With r²SCAN, we obtain for Heusler AlNi$_{2}$Sc (remark: not checked against measurements) a share of the Fermi surface area (open sheets) of 43 %, a share of the Fermi surface area (closed hole pockets) of 56 % and a share of the Fermi surface area (closed electron pockets) of 1 %.